First-principles data

| Crystal | System | Functional | Remark | Result |
|---|---|---|---|---|
| interstitial H near the Ge(110)/GeO$_2$ interface | 1.3 Å into the amorphous GeO2 from interface 2, bonded to 1 O at charge +1, bonded to 1 O at charge -1, Fermi level at the VBM of Ge, against H2 molecules | HISS | one site in one model; not checked against measurements | formation energy (charge +1) -0.32 eV |
| Al(C$_2$H$_5$)$_3$F on the mixed aluminum/ruthenium-terminated RuAl (110) surface | - | RPBE//rev-vdW-DF2 | the same calculation in rev-vdW-DF2 missed its lab check; a bond is so stretched that an adsorbate may be little more than its pieces; some starts fell apart, so it may be short-lived | formation energy (against Al(s), CH4(g), HF(g) and H2(g)) 3.75 eV |
| interstitial H near the interface of HfO2/SiO2 on Si(001) | 2.0 Å into the amorphous HfO2 from interface 3, the second interface of SiO2 with HfO2, bonded to 1 O at charge +1, bonded to 2 Hf at charge -1, Fermi level at the VBM of Si, against H2 molecules | DFT-r2SCAN | one site in one model; not checked against measurements | formation energy (charge +1) 0.27 eV |
| Mo(PhMe) adsorbed on Mo(110) precovered with 9.1 O per nm² | A = 1.75 nm² | r2SCAN+rVV10//rev-vdW-DF2 | the same calculation in rev-vdW-DF2 missed its lab check on clean surfaces | formation energy (against Mo(s), CH4(g) and H2(g)) 6.86 eV |